Simulation summary

* rhombohedral KErS2(10-14) grown on trigonal SiO2(10-10): r2SCAN+rVV10 shortest distance across 2.04 Å
* hexagonal Co(0001) grown on B1 MgO(100): r2SCAN+rVV10 shortest distance across 2.30 Å, interface dipole 1.90 eV